Simulation summary

Within HISS, Se_N at an interfacial N dangling bond with Al2Ga back-bonds in SiO2 on the polar faces of Al0.25Ga0.75N (depth 1.0 Å in the Al0.25Ga0.75N, N-polar (000-1) face against SiO2, interface 2) (remark: one site in one model; includes a wider rearrangement of the stack; its depth differs with its charge; the same calculation in HSE06 missed its lab check) is found to have an energy of the +2/0 transition level relative to the valence-band edge of Al0.25Ga0.75N of 0.71 eV.

Within DFT-HSE06, an N vacancy with added H near the interface of Si3N4 on the polar faces of Al0.25Ga0.75N (1.4 Å into the Al0.25Ga0.75N from interface 1, the metal face, (0001), of Al0.25Ga0.75N against Si3N4) (remark: one site in one model; the passivant doesn't stay bonded at the defect; its depth differs with its charge; this method missed its lab check) is found to have an energy of the +4/+2 transition level relative to the valence-band edge of Al0.25Ga0.75N of 0.32 eV, an energy of the +2/+1 transition level relative to the valence-band edge of Al0.25Ga0.75N of 2.80 eV and an energy of the +1/0 transition level relative to the valence-band edge of Al0.25Ga0.75N of 2.80 eV.